We ran HSE06 (partly with r2SCAN force constants) + T-matrix and Boltzmann transport on a tungsten atom occupying a boron lattice site (W_B) in zinc-blende BP (charge +1, 2 unpaired electrons, no free-carrier scattering) (remark: the same calculation in r2SCAN missed its lab check on dopants that give free carriers; leaves out scattering by the defect's spin or reorientation; rough, as it's largely extrapolated to long waves; from a small supercell, whose images affect the defect strongly) and found that its phonon thermal conductivity at 300 K and a defect density of 1 × 10²¹ cm⁻³ is 27.4 W/(m·K). When CH3CN adsorbed on Ni/Si-terminated NiSi(010) (axes b < a < c) is calculated with r2SCAN+rVV10//rev-vdW-DF2 (remark: the same calculation in rev-vdW-DF2 missed its lab check), the adsorption energy ΔE_ads (exothermic negative) is -2.02 eV and the energy of formation from CH₄(g), NH₃(g) and H₂(g) is 1.82 eV. We ran HISS on substitutional N at the O site in a-InGaZnO with In:Ga:Zn = 2:1:3 (at an O site originally bonded to Ga at 1.87 Å, Zn at 1.97 Å, Zn at 2.02 Å, Zn at 2.20 Å, Fermi level at the conduction band minimum, against ½N2 and ½O2) (remark: a learned potential made the glass; not checked against measurements, and a related check on crystals missed; one site in one model) and found that its ΔE_f (charge +1) is 6.20 eV and its ΔE_f (charge -1) is 3.82 eV. We ran r2SCAN on r2SCAN+rVV10 geometries on a surface Si atom (bonded to 3 O, and to C of the adsorbate; 2.2 Å below the adsorbate-free surface's top heavy atom) beside reacted hexafluorobutadiene (turned into C5H3F6 (with CH3 from the slab, on Si)) on (101)-oriented α-cristobalite SiO₂ with 4.9 × 10¹⁴ surface Si-CH₃ groups/cm² (coverage 0.61 per nm²) (remark: other products may be lower) and found that its ground-state QTAIM charge of Si is 3.13 e and its Bader charge of Si with the core hole (hole charge included) is 3.01 e. When the gas-phase ion-pair formation e⁻ + MoCp2(NH2)2 → MoCp(NH2)2⁺ + Cp⁻ + e⁻ is calculated with PBE0-D3(BJ)//ωB97X-D3(BJ) (remark: not checked against measurements; a ground state's spin is unsure), the thermochemical threshold at 0 K is 6.40 eV. When a chromium substitutional (Cr_Ge) in Ge (net spin 3 μB at charge -1 and 4 μB at charge -2) is calculated with HISS (remark: the carrier changes its orbital on the way; this level is far from its measurements; from an extrapolated curve; such barriers missed their lab check, and real ones can be far lower), the classical hole-capture energy barrier from the crossing of the configuration-coordinate curves, initial charge -2 is 1.07 eV. We ran B2GP-PLYP-D3(BJ)//ωB97X-D3(BJ) on the gas-phase dissociative electron attachment e⁻ + LaH(OMe)2 → La(OMe)2 + H⁻ (remark: not checked against measurements) and found that its thermochemical threshold at 0 K is 2.14 eV. When the reaction O-H* + Hf(NMe2)4 → O-Hf(NMe2)3* + HNMe2 (Hf(NMe2)4 = tetrakis(dimethylamido)hafnium) at a full inhibitor layer of aniline (bound by aniline + OH* → C6H6N* + H2O; 2.7 per nm²) on amorphous TiO2 with 4.1 OH per nm² (1.46 nm² cell) is calculated with rev-vdW-DF2//r2SCAN+rVV10 (remark: not checked against measurements; a surface atom is drawn up, over an unknown barrier; one patch of a glass that a learned potential made), the adsorbed-product state energy with respect to the isolated reactants is -1.82 eV and the net reaction energy with reactants and products at infinite separation is -0.46 eV. We ran DD-RSH-CAM on a fluorine atom occupying an oxygen lattice site (F_O) in HfSiO₄ (I4₁/amd) (remark: this method missed its lab check) and found that its maximum stable charge state is 1 e and its minimum stable charge q_min is -1 e. When the reaction Al(acac)(CH3)* → Al(CH3)* + acac* on Mo(321) (acac: acetylacetonate) is calculated with r2SCAN+rVV10//rev-vdW-DF2 (remark: this method puts whole depositions too far uphill), the reaction energy with each species adsorbed separately is -0.30 eV. When the elementary step CH₂N* → CH₂* + N* on the Si-terminated (210) surface of TiSi (cell with b < c < a) is calculated with optB88-vdW//rev-vdW-DF2 (remark: not checked against measurements), the reaction energy with each species adsorbed separately is -0.39 eV. When the reaction MoCl5 → MoCl4* + Cl* at a full inhibitor layer of 3-hexyne (bound by hexyne + H* → C6H11*; 2.7 per nm²), less one molecule per cell, on amorphous MoO3 with 4.1 OH per nm² (a model of molybdenum's native oxide) (1.46 nm² cell) is calculated with optB88-vdW//r2SCAN+rVV10 (remark: not checked against measurements; one patch of a glass that a learned potential made; the top may be a constrained point on the way into the layer), the ΔE_TS (vs. separated reactants) is -0.73 eV, the activation energy from the adsorbed state is 0.32 eV and the ΔE_TS = E_TS(with inhibitor) − E_TS(without inhibitor), best site on each surface is 0.15 eV.